First-principles data

Task: estimate the vdW-DF3-opt1 result for BaZrP2 (C2/m).
Answer: V/N 24.3 Å3/atom

Q: What does PET-MAD-S 1.6 (machine-learned potential) give for V3SiC (Cmcm)?
A: The V/N is 11.5 Å3/atom.